Calculated properties

crystal & space group & system & theory & density of states within about 0.2 eV of the Fermi level [states/eV per atom] \\
\hline
Ti3Mo2 & #166 & (0001) surface, 9.1 Å thick film & HSE12s & 1.080 \\